First-principles data

Task: estimate the DFT (r2SCAN) result for CsPt2Si2 [I4/mmm].
Answer: volume 25.0 Å³/atom

Q: What does DFT (r2SCAN) give for SnSbF7 [P-1]?
A: The energy of formation is -2.49 eV/atom.

Task: estimate the r²SCANh result for Lu15MgTi7SbO40 [P1].
Answer: volume 13.8 Å³/atom

Q: What does r²SCANh give for BaHfAlP3 [Cmcm]?
A: The calculated least direct gap is 0.48 eV, the density is 5.19 g/cm³ and the energy above competing phases is 18 meV/atom.

Q: What does r²SCAN+U give for Sr7GdMn8Se8O48 [P1]?
A: The shear modulus is 59 GPa and the Young's modulus is 153 GPa.

Q: What does DFT (r2SCAN) give for BaAg(SO4)2(100) [C2/m]?
A: The adsorption energy of H2O on a metal or metalloid ion is -0.82 eV, the adsorption energy of NH3 on a metal or metalloid ion is -0.92 eV and the adsorption energy of H2O on a metal or metalloid ion less that of NH3 is 0.09 eV.

Q: What does DFT (r2SCAN) give for ReAlGe [I4mm]?
A: The energy of formation is -0.26 eV/atom.

Task: estimate the DFT (r2SCAN) result for Ti2CO(0001) [R-3m].
Answer: surface energy 1.73 J/m2